Calculated properties

1. gaseous Ir(CO)4, name: tetracarbonyliridium: G0W0@ωB97X-D3(BJ)//ωB97X-D3(BJ) (remark: not checked against measurements) electron binding energy of occupied level 7, numbered downward from the highest with degenerate levels taken together 16.0 eV, electron binding energy of occupied level 8, numbered downward from the highest with degenerate levels taken together 16.3 eV, electron binding energy of occupied level 9, numbered downward from the highest with degenerate levels taken together 16.7 eV, electron binding energy of occupied level 10, numbered downward from the highest with degenerate levels taken together 17.2 eV, electron binding energy of occupied level 11, numbered downward from the highest with degenerate levels taken together 17.6 eV, electron binding energy of occupied level 12, numbered downward from the highest with degenerate levels taken together 19.2 eV
2. α-GeSe in Pnma, Be on Ge's site: DD-RSH-CAM shortest Be–Se separation, defect charge 0 2.12 Å, displacement of Be from the lattice site in charge state 0 1.01 Å
3. AlN(0001), with NH2 on three in four of the top Al atoms and NH3 on the rest, recoil ejection of Al(NH3) from the surface, kick along the outward normal to the group Al(NH3) as a whole, which has 3 Al-N bonds to the surface and whose Al lies 2.54 Å below the highest atom, 1.00 nm² cell at 0 K, one trajectory after a recoil of 23.66 eV: r²SCAN molecular dynamics potential energy gain after 44.68 fs 12.28 eV, potential energy gain after 52.27 fs 11.94 eV, potential energy gain after 60.22 fs 12.16 eV, potential energy gain after 88.57 fs 14.68 eV, potential energy gain after 105.07 fs 14.38 eV
4. additional Cl atom in a-Al60Ti40, mean of all supercells, at the rate-limiting saddle of the lowest-barrier percolating path: r²SCAN (remark: a learned potential made the glass) d_min(Cl–host) 2.26 Å, CN of Cl 4
5. RuAl(110)-supported W_4 cluster (bare support), not reacted with the substrate: RPBE (remark: the same calculation in r2SCAN+rVV10 missed its lab check) total energy difference, heaped or upright configuration minus flat-lying configuration 0.98 eV
6. SiO2/Si3N4, O vacancy (charge 0; 5.2 Å into the amorphous SiO2 from the interface; nearest its centre are Si at 1.3 Å, Si at 1.4 Å and O at 2.2 Å) in a stack: PBEsol on HSE06 geometries (remark: atoms' shifts narrowly missed their lab check; one small model of the interface) initial-state O 1s binding energy shift due to the defect, for a single atom 2.7 Å from the defect centre -0.05 eV, initial-state Si 2p binding energy shift due to the defect, for a single atom 3.2 Å from the defect centre -0.02 eV, initial-state O 1s binding energy shift due to the defect, for a single atom 3.3 Å from the defect centre -0.09 eV, initial-state Si 2p core-electron binding energy shift (ΔCEBE) induced by the defect on one atom lying 3.7 Å from its centre, the lower in value of 2 classes at that radius -0.02 eV, defect-induced initial-state Si 2p binding-energy shift averaged over 2 atoms 3.7 Å from the defect center (higher-valued of 2 site types at that distance) 0.08 eV, initial-state O 1s binding energy shift due to the defect, for a single atom 3.9 Å from the defect centre -0.01 eV
7. amorphous gallium-zinc oxide (2:1 Ga:Zn), Ga atom (bonded to 4 O at 1.81 to 1.91 Å) (the higher in coupling of 2 such), quenched structure 7, no defects: r²SCAN with semicore states (remark: such values missed their lab check; a learned potential made the glass) ⁷¹Ga quadrupolar coupling constant C_Q 16.7 MHz
8. Ir(CH2CHCH2)3* → Ir(CH2CHCH2)2(CH2CCH2)* + H* on Ir(111) precovered with 5.6 CO/nm², slab cell with a surface area of 1.61 nm²: harmonic transition-state theory on optB88-vdW//rev-vdW-DF2 (remark: the same calculation in rev-vdW-DF2 missed its lab check on clean surfaces' barriers; the barrier may be too low, as DFT didn't follow the whole path; may be too fast, as any rise to the separated fragments isn't counted) log10(k_1/s⁻¹), forward step, T = 200 °C 7.5, log10(k_1/s⁻¹), forward step, T = 300 °C 8.5, log10(k_1/s⁻¹), forward step, T = 400 °C 9.2
9. γ-InSe in space group R3m with Cl on 3.12% of its Se sites, N(Cl) = 5.3×10²⁰ cm⁻³, layered bulk, periodic neutral impurities, site with 3 In neighbors in the layer's upper half (z), cell held at the host r2SCAN+rVV10 lattice, SOC neglected: TASK on r²SCAN+rVV10 geometries (remark: the same calculation in HSE06 missed its lab check) calculated Δ(E_C − E_V) of the pristine host with the same density n of jellium-compensated electrons -0.018 eV
10. amorphous indium-zinc oxide (5:1 In:Zn), O atom (bonded to 4 In; 3.55 Å from the defect) (the lower in coupling of 2 such) at interstitial H (charge -1; as H on metal; nearest metals In at 1.8 Å, Zn at 1.9 Å, In at 2.8 Å, Zn at 2.9 Å and In at 2.9 Å): r²SCAN (remark: such values missed their lab check; a learned potential made the glass; usually not the lowest form at this charge) ¹⁷O C_Q 1.06 MHz, asymmetry parameter η of the electric field gradient tensor 0.35
11. antipolar orthorhombic (Pbca) HfO2 with La on 6.25% of the cation sites and compensating vacancies on 1.56% of the O sites, clamped to the polar phase's (001) plane at +1% biaxial strain, in its own lowest orientation, one quasi-random Hf30La2O63 cell: LDA (remark: not checked against measurements) shortest lattice parameter of the pseudocubic cell 4.947 Å, second-longest pseudocubic lattice parameter 5.053 Å, maximum pseudocubic lattice parameter 5.263 Å
12. extra cobalt atom in a bond-switched, ordinary-density glassy SiO2 model, Fermi energy at midgap: r²SCAN+rVV10 on r²SCAN geometries (remark: not checked against measurements; the glass is a bond-switching model) stable charge state q 1 e
13. surface reaction Al(CH3)3Cl_ads → Al(CH3)3_ads + Cl_ads on single-crystal Ni(111): rev-vdW-DF2 (remark: further bonds break past the saddle) d(Al–Cl) at the transition state for the bond being cleaved 3.56 Å, ν_imag of the transition state (magnitude, slab frozen) 65 cm-1, q_Bader(ads) at the TS 0.05 e, ΔE_ZPE‡ for the forward reaction -0.01 eV
14. formation of Si(CH3)3 and NH3 from SiH(CH3)3 and NH2 via gas-phase abstraction: CCSD(T)//ωB97X-D3(BJ) (remark: the same calculation in ωB97M-V missed its lab check on activation energies) ΔH‡(298 K) relative to separated reactants on the doublet surface 22.1 kJ mol⁻¹
15. ZrS2-supported ZrSSe layer (Se-Zr-S bottom to top) in AbC BcA registry, site letters run upward, cations lowercase and anions uppercase, layers constrained to equal in-plane lattice constants: LDA (remark: not checked against measurements) interlayer sliding energy measured from the AbC AbC registry 45.74 meV per unit cell, d_int (distance between the layers' facing atomic planes) 2.991 Å, dipole potential step (upper vacuum relative to lower vacuum) 101.0 mV, frequency of the shearing vibration between rigid layers 9.3 cm-1, interlayer breathing frequency ω_LB in the rigid-layer model 37.6 cm-1
16. amorphous Ga-Zn oxide (Ga:Zn = 1:2), Ga atom (bonded to 4 O; 2.51 Å from the defect) at interstitial H (charge -1; as a hydroxyl; nearest metals Ga at 2.3 Å, Ga at 2.5 Å, Ga at 2.5 Å, Zn at 3.0 Å and Zn at 3.5 Å): HSE06 on r²SCAN geometries (remark: such values missed their lab check; a learned potential made the glass; metals trap two of the electrons, and in HSE06 such forms are almost never as stable as charge +1) ⁷¹Ga quadrupolar coupling constant C_Q 11.7 MHz
17. surface dissociation step CH3CH(CH3)NH2* + * → CH3CH(CH3)NH* + H* on Co/Si-terminated CoSi2(110): rev-vdW-DF2 d(N–H) at the transition state for the bond being cleaved 1.34 Å, ν_imag of the transition state (magnitude, slab frozen) 1153 cm-1, q_Bader(ads) at the TS -0.35 e, ΔE_ZPE‡ for the forward reaction -0.19 eV
18. 4H-SiC in #186, substitutional Fe on the C site (FeC), 4H structure, C(k) site, charge state 0, Fe off-site as in an interstitial–vacancy complex: r²SCAN + T-matrix (remark: not checked against measurements) f_res,min from the phonon scattering phase shifts, sharp or broad resonance 4.2 THz
19. wurtzite ZnO in P63mc, Cr on Zn's site, charge +1, spin 3/2, about Cs symmetry, nucleus: Zn with 4 O at 1.95 to 1.99 Å, 3.32 Å from the atom with the most spin, mean of 2 alike: HSE06 (remark: the isotropic part lacks core polarization) isotropic hyperfine coupling constant of ⁶⁷Zn 3.03 MHz, axial component (A∥ − A_iso)/2 of the ⁶⁷Zn hyperfine tensor 0.22 MHz
20. uncovered (110) face of molybdenum, Cl atom (bonded to W, and to Mo of the surface; one of 2 alike) of intact adsorbed WCl5, at a coverage of 0.89/nm²: RPBE ΔSCF on r²SCAN+rVV10 geometries (remark: its lab check passed, but had no case like this; at best metastable, as a reacted form is lower) Cl 2p3/2 binding energy (referenced to the Fermi level, calibrated to one measured line) 198.83 eV
21. baddeleyite (ZrO2), C-Ca pair (CO–CaZr), charge -1, spin 1/2, on the O site with 3 Zr at a mean 2.09 Å, about C1 symmetry, nucleus: O with 4 Zr at 2.12 to 2.27 Å, 2.7 Å from the atom with the most spin: DD-PBE0 on HSE06 geometries isotropic hyperfine interaction with the oxygen-17 nucleus -6.20 MHz, anisotropic part b of the ¹⁷O hyperfine interaction (A∥ = a_iso + 2b) -2.02 MHz, C_Q(¹⁷O) -0.83 MHz, spin-up minus spin-down electron count in the atom's Voronoi cell 0.014 electrons
22. one Fe adatom at the A step of Ag(111), the step with a square microfacet: transition-state theory on PBEsol with r²SCAN+rVV10's prefactor (remark: the same calculation in r2SCAN+rVV10 missed its lab check on barriers) rate constant k(25 °C) per path for hops along the step's lower edge 300000 s⁻¹, rate constant k(100 °C) per path for hops along the step's lower edge 7.9e+06 s⁻¹, rate constant k(250 °C) per path for hops along the step's lower edge 3.3e+08 s⁻¹, rate constant k(400 °C) per path for hops along the step's lower edge 2.6e+09 s⁻¹
23. C in #227, Be-C pair (Be_C–C_i), charge state -1, total spin 1/2, approximate point group C1: r²SCAN on HSE06 geometries (remark: this charge is never the stable one) total spin-up minus spin-down population of the Be atoms 0.01 electrons, total spin-up minus spin-down population of the C atoms 0.99 electrons
24. amorphous La2Si2O7, reaction Si-O + HF → Si-F + H-O of one molecule with one Si-O bond, mean over 2 typical bonds: r²SCAN on r²SCAN+rVV10 geometries (remark: barely checked against measurements; a learned potential made the glass; probably about 0.2 eV too low, to judge by coupled cluster on molecules; the search is unsure in glasses with a metal; many such bonds gave no path; the molecule may have easier ways to react; at some sites the attacked bond doesn't fully break; includes the molecule's move from another atom, where it may react more easily) E_TS − E(lowest state of the molecule beside the bond) 0.88 eV